DFT results

Within r²SCAN, N at the coincidence-lattice interface of Ru(0001) on Ti(0001) (one solute atom per 1.01 nm², matched at 16:13 surface cells, rotated by 13.9°, Ti strained by 2.2% and 2.2%) (remark: not checked against measurements; an idealized interface, with no sites tried inside the Ti; the conductor would break within itself first) is found to have a free-surface segregation energy from an interstitial site in bulk Ru (negative if bound) (solute on the Ti fracture surface) of -5.04 eV.

C at the coincidence-site-lattice interface Ru(0001)/bcc Ta(110) (one solute atom per 0.76 nm², matched at 6:5 surface cells, rotated by 19.5°, Ta strained by 0.2% and -1.8%) was studied in r²SCAN (remark: not checked against measurements; an idealized interface, with no sites tried inside the Ta; the conductor would break within itself first), where its free-surface segregation energy from an interstitial site in bulk Ru (negative if bound) (solute on the Ta fracture surface) equals -2.96 eV.

Within r²SCAN, O at the Ru/TiN coincidence phase boundary, (0001) plane of Ru against the N-terminated (111) plane of TiN (one solute atom per 1.01 nm², matched at 16:13 surface cells, rotated by 13.9°, TiN strained by 0.3% and 0.3%) (remark: not checked against measurements; an idealized interface, with no sites tried inside the TiN) is found to have a free-surface segregation energy (interstitial, bulk Ru reference, solute on the Ru fracture face, negative = binding) of -4.28 eV.

Within r²SCAN, B at the coincidence interface of Ru(0001) with Al-terminated α-Al2O3(0001) (one solute atom per 0.76 nm², matched at 3:1 surface cells, rotated by 30°, Al2O3 strained by -1.6% and -1.6%) (remark: not checked against measurements; an idealized interface, with no sites tried inside the Al2O3; the cell's two interfaces act on each other across the thin layer; a lower structure may exist) is found to have a free-surface segregation energy (interstitial, bulk Ru reference, solute on the Ru fracture face, negative = binding) of -1.21 eV.

C at the (11-24)[1-100] symmetric tilt grain boundary in hcp Ru (one solute atom per 0.65 nm²) was studied in r²SCAN (remark: not checked against measurements; the host has moments that may be an artifact), where its E(solute at its most stable site on either fracture surface) − E(solute on an interstitial site in bulk Ru) equals -1.82 eV.